Simulation summary

r2SCAN predicts that the (110) surface plane of Sc-Zr compound ScZr2 (Cmcm) (outermost layer ScZr, subsurface 2 Zr) has an outer atoms move out from slab middle (Sc) of -0.02 Å and an outer atoms move out from slab middle (Zr) of -0.11 Å. r²SCAN with HSE06 band edges predicts that a Cs vacancy in CsMgH3 (cesium magnesium hydride) (R-3m) (3a position with (x, y, z) = (0, 0, 0)) (remark: further charges may be stable) has a zero phonon line (electron capture at charge 0) of 2.58 eV and a relaxation energy (electron capture at charge 0) of 2.85 eV. r2SCAN gives the (100) surface plane of Sc-Pd compound ScPd (Pm-3m) (outermost layer a half-occupied layer of Pd, subsurface Sc) a surface energy of 1.67 J/m2. r²SCAN+rVV10 predicts that a (11-20)-oriented wurtzite InAs surface (P6_3mc) (outermost layer InAs, subsurface InAs) has an outer atoms move out from slab middle (In) of -0.49 Å and an outer atoms move out from slab middle (As) of 0.24 Å. HSE06 predicts that a N atom occupying an O lattice site in cassiterite (SnO2) (remark: further charges may be stable) has an emission width at 300 K (hole capture at charge -1) of 0.64 eV. HSE06 predicts that a N atom occupying an O lattice site in Bi2P4O13 (C2/c) (4e Wyckoff site, (x, y, z) = (0, 0.27, 0.25)) has a transition level above valence band (+1/0) of 0.58 eV, a transition level below conduction band (+1/0) of 5.75 eV, a transition level above valence band (0/-1) of 1.88 eV and a transition level below conduction band (0/-1) of 4.45 eV. r²SCAN with HSE06 band edges predicts that a Si atom occupying a Ti lattice site in rutile TiO2 (growth conditions most conducive to defect formation) has a formation energy with Fermi level at valence band top (charge +2) of 0.43 eV, a formation energy with Fermi level at valence band top (charge +1) of 0.68 eV and a formation energy with Fermi level at valence band top (charge 0) of 0.96 eV. HSE06 gives W on Nb's site in monoclinic AlNbO4 (C2/m) a transition level above valence band (+1/0) of 3.31 eV and a transition level below conduction band (+1/0) of 1.36 eV. r²SCAN with HSE06 band edges predicts that F on O's site in LiGaSi2O6 (C2/c) (site 8f at 0.13 0.26 0.67) (remark: The perfect crystal gains by a distortion that a defect or a carrier set off in another calculation, so it is probably unstable at 0 K, and these numbers are for the undistorted form) has a unpaired electrons (charge +1) of 0.00, a unpaired electrons (charge 0) of 1 and a unpaired electrons (charge -1) of 0.00. r2SCAN gives a (10-11)-oriented D019 MoRh3 surface (outermost layer 2 Rh, subsurface MoRh) a work function of 4.49 eV. HSE06 gives a (010)-oriented C7H5LaO7S surface (P-1) (outermost layer O, subsurface 2 H, from the bulk band edges) an ionization potential of 7.17 eV. r²SCAN+rVV10 predicts that a (100)-oriented rock-salt SnSb surface (outermost layer SnSb, subsurface SnSb) has a work function of 4.36 eV. r²SCAN+rVV10 gives a (01-12)-oriented BiSb2Te4 surface (R-3m) (outermost layer Te, subsurface Te and Sb) a work function of 4.33 eV. r2SCAN gives the (0001) surface plane of La11Mn3C18 (lanthanum manganese carbide) (R-3) (outermost layer La, subsurface La9Mn3C18) a tensile surface stress averaged over directions of 1.7 N/m. r2SCAN predicts that the (10-1) surface plane of Ti-W compound TiW (P2_1/m) (outermost layer Ti2W, subsurface TiW2) has a tensile surface stress averaged over directions of 1.7 N/m. HSE06 predicts that the (001) surface plane of Y2MgVO6 (yttrium magnesium vanadium oxide) (P2_1/c) (outermost layer Y2O2, subsurface 2 O, from the bulk band edges) has an ionization potential of 4.41 eV. r²SCAN+rVV10 gives the (110) surface of Ge4TeSe3 (Pmn21) (ending in Se over Ge, from the bulk band edges) an ionization potential of 4.71 eV. r²SCAN+U predicts that the (10-10) surface of Zn2Ni3O8 (P63mc) (ending in half a plane of O over O, from the bulk band edges) has an electron affinity of 6.49 eV. r²SCAN+rVV10 with HSE06 band edges predicts that H in an interstitial position in Ba2GeAs2 (P2_1/c) has a transition level above valence band (+1/0) of 0.38 eV, a transition level below conduction band (+1/0) of 0.54 eV, a transition level above valence band (0/-1) of 0.55 eV and a transition level below conduction band (0/-1) of 0.36 eV. r²SCAN with HSE06 band edges predicts that a B atom occupying a Si lattice site in 3C-SiC (growth conditions most conducive to defect formation) has a formation energy with Fermi level at valence band top (charge 0) of 2.85 eV and a formation energy with Fermi level at valence band top (charge -1) of 3.03 eV. r2SCAN gives the (001) surface of Y3In5S12 (P21/m) (ending in S over InS) a surface energy of 0.49 J/m2. HSE06 on a learned potential's paths gives O migration by the vacancy mechanism in Bi2O3 (P-421c) (charge: -2, path: the easiest) a migration barrier of 0.71 eV. HSE06 predicts that interstitial Mn in HfO2 (Pca21) has a transition level above valence band (+4/+3) of 1.67 eV, a transition level below conduction band (+4/+3) of 4.41 eV, a transition level above valence band (+3/+2) of 2.53 eV, a transition level below conduction band (+3/+2) of 3.55 eV, a transition level above valence band (+2/+1) of 3.69 eV and a transition level below conduction band (+2/+1) of 2.39 eV. r²SCAN+rVV10 with HSE06 band edges gives N on S's site in 1T-TiS2 (P-3m1) a transition level above valence band (0/-1) of 0.00 eV and a transition level below conduction band (0/-1) of 0.62 eV.